DFT results

[HSE06 + spin-orbit coupling] orthorhombic ordered W0.5Mo0.5Te2 [Cmm2]: undoped Seebeck coefficient (600 K) = -140 μV/K, undoped Seebeck coefficient (900 K) = -116 μV/K